Calculated properties

| Crystal | Case | Method | Remark | Result |
|---|---|---|---|---|
| a-SiO2 with an OH site density of 4.1 sites/nm² | reaction [C2H3O2]* + MoCl5 → Cl* + [C2H3O2]MoCl4 at a full inhibitor layer of acetic acid (bound by AcOH + OH* → C2H3O2* + H2O; 3.4 per nm²), at a gas pressure of 10 Pa, in a 1.45 nm² simulation cell | transition-state theory on r2SCAN+rVV10 | not checked against measurements; from a constrained structure, not a true saddle; one patch of a glass that a learned potential made; the slab has a lower form; with estimated vibrations | log10 of the net rate per site in s⁻¹, ignoring competing reactions (250 °C) -7.0; log10 of the net rate per site in s⁻¹, ignoring competing reactions (400 °C) -5.6; log10 of the net rate per site in s⁻¹, ignoring competing reactions (550 °C) -4.6 |
| bare W(110) surface | reaction [C5H14NSi]* + SiH2I2 → I* + [C5H14NSi]SiH2I* at a full inhibitor layer of (dimethylamino)trimethylsilane (bound by SiMe3(NMe2) → SiC5H14N* + ½ H2; 2.0 per nm²), at a gas pressure of 10 Pa, in a 1.48 nm² simulation cell | transition-state theory on r2SCAN+rVV10 | not checked against measurements; a product has no bond to the surface, and might desorb; other bonds change too; with estimated vibrations | log10 of the net rate per site in s⁻¹, ignoring competing reactions (250 °C) -3.7; log10 of the net rate per site in s⁻¹, ignoring competing reactions (400 °C) -2.9; log10 of the net rate per site in s⁻¹, ignoring competing reactions (550 °C) -2.4 |
| bare Ru(0001) surface | reaction Ru(tmm)(CO)3 → Ru(tmm)(CO)2* + CO* (Ru(tmm)(CO)3 = tricarbonyl(trimethylenemethane)ruthenium) at a full inhibitor layer of butylphosphonic acid (bound by BuPO3H2 → PC4H10O3* + ½ H2; 5.7 per nm²), at a gas pressure of 10 Pa, in a 1.57 nm² simulation cell | transition-state theory on r2SCAN+rVV10 | not checked against measurements; a structure isn't fully relaxed; a surface atom is drawn up, over an unknown barrier; from a constrained structure, not a true saddle; other bonds change too; the final products' energy is unknown; the reference layer relaxed to a lower form; with estimated vibrations | log10 of the net rate per site in s⁻¹, ignoring competing reactions (150 °C) -70.3; log10 of the net rate per site in s⁻¹, ignoring competing reactions (250 °C) -57.1; log10 of the net rate per site in s⁻¹, ignoring competing reactions (350 °C) -48.1 |
| clean (100)-oriented TiN surface | reaction Ru(tmm)(CO)3 → Ru(tmm)(CO)2* + CO* (Ru(tmm)(CO)3 = tricarbonyl(trimethylenemethane)ruthenium) at a full inhibitor layer of 1-hexyne (bound by BuCCH → C6H9* + ½ H2; 5.6 per nm²), at a gas pressure of 10 Pa, in a 1.78 nm² simulation cell | transition-state theory on optB88-vdW//r2SCAN+rVV10 | not checked against measurements; a higher saddle may lie on the way; a spectator ligand has slipped on or left its metal; an unconfirmed saddle; its electronic state is in doubt; the inhibitors move aside, over an unknown barrier; the product can fall back, so it assumes a further step that takes 1 s; with estimated vibrations | log10 of the net rate per site in s⁻¹, ignoring competing reactions (150 °C) -29.7; log10 of the net rate per site in s⁻¹, ignoring competing reactions (250 °C) -26.6; log10 of the net rate per site in s⁻¹, ignoring competing reactions (350 °C) -24.5 |
| amorphous Si3N4 surface with 4.3 NH2 nm⁻² and 4.3 NH nm⁻² | reaction [C3H4F3S]* + MoO2Cl2 → Cl* + [C3H4F3S]MoO2Cl at a full inhibitor layer of CF3C2H4SH (bound by CF3C2H4SH + NH2* → C3H4SF3* + NH3; 3.4 per nm²), less one molecule per cell,, at a gas pressure of 10 Pa, in a 1.16 nm² simulation cell | transition-state theory on r2SCAN+rVV10 | not checked against measurements; a higher saddle may lie on the way; a lower path may exist; an unconfirmed saddle; its edge-sharing tetrahedra may be unusually reactive; one patch of a glass that a learned potential made; the by-product is still bonded; the reference layer relaxed to a lower form; the slab has a lower form; with estimated vibrations | log10 of the net rate per site in s⁻¹, ignoring competing reactions (250 °C) -8.4; log10 of the net rate per site in s⁻¹, ignoring competing reactions (400 °C) -6.8; log10 of the net rate per site in s⁻¹, ignoring competing reactions (550 °C) -5.7 |
| a-Al2O3 with an OH site density of 7.2 sites/nm² | reaction O-[C3H7Cl2Si]* + MoO2Cl2 → O-MoOCl2(O[C3H7Cl2Si])* at a full inhibitor layer of trichloro(propyl)silane (bound by Si(nPr)Cl3 + H* → SiC3H7Cl2* + HCl; 2.7 per nm²), at a gas pressure of 10 Pa, in a 1.11 nm² simulation cell | transition-state theory on rev-vdW-DF2//r2SCAN+rVV10 | not checked against measurements; an unconfirmed saddle; one patch of a glass that a learned potential made; the product can fall back, so it assumes a further step that takes 1 s; the slab has a lower form; with estimated vibrations | log10 of the net rate per site in s⁻¹, ignoring competing reactions (250 °C) -7.4; log10 of the net rate per site in s⁻¹, ignoring competing reactions (400 °C) -8.9; log10 of the net rate per site in s⁻¹, ignoring competing reactions (550 °C) -9.8 |
| silicon (100) surface, 2×1 dimer reconstruction, with one hydrogen atom on each dimer atom | reaction Si-H* + SiH3(NSi2H6) → Si-NSi2H6* + SiH4, at a gas pressure of 10 Pa, in a 1.18 nm² simulation cell | transition-state theory on HSE06-D3(BJ)//r2SCAN+rVV10 | r2SCAN+rVV10 missed its lab check on sticking probabilities; the saddle covers only part of the step; with estimated vibrations | log10 of the net rate per site in s⁻¹, ignoring competing reactions (150 °C) -13.5; log10 of the net rate per site in s⁻¹, ignoring competing reactions (250 °C) -11.3; log10 of the net rate per site in s⁻¹, ignoring competing reactions (350 °C) -9.8; log10 of the net rate per site in s⁻¹, ignoring competing reactions (450 °C) -8.7 |
| bare Cu(111) surface | reaction AlMe3 → AlMe2* + Me* (AlMe3 = trimethylaluminium), at a gas pressure of 10 Pa, in a 0.88 nm² simulation cell | transition-state theory on optB88-vdW//r2SCAN+rVV10 | r2SCAN+rVV10 missed its lab check on sticking probabilities; a lower path may exist; the product can fall back, so it assumes a further step that takes 1 s | log10 of the net rate per site in s⁻¹, ignoring competing reactions (150 °C) -4.8; log10 of the net rate per site in s⁻¹, ignoring competing reactions (250 °C) -6.3; log10 of the net rate per site in s⁻¹, ignoring competing reactions (350 °C) -7.3; log10 of the net rate per site in s⁻¹, ignoring competing reactions (450 °C) -8.0 |
| amorphous HfO2 with 6.7 OH per nm² | reaction O-H* + Hf(MeCp)2Me(OMe) → O-Hf(MeCp)2(OMe)* + CH4 (Hf(MeCp)2Me(OMe) = methoxo(methyl)bis(methylcyclopentadienyl)hafnium) at a full inhibitor layer of (dimethylamino)trimethylsilane (bound by SiMe3(NMe2) + H* → SiC3H9* + C2H7N; 2.5 per nm²), 1.19 nm² cell, gas at 10 Pa | transition-state theory on ωB97M-V//r2SCAN+rVV10 | not checked against measurements; a spectator ligand has slipped on or left its metal; a surface atom is drawn up, over an unknown barrier; one patch of a glass that a learned potential made; with estimated vibrations | log10 of the net rate per site in s⁻¹, ignoring competing reactions (150 °C) -27.9; log10 of the net rate per site in s⁻¹, ignoring competing reactions (250 °C) -23.5; log10 of the net rate per site in s⁻¹, ignoring competing reactions (350 °C) -20.5 |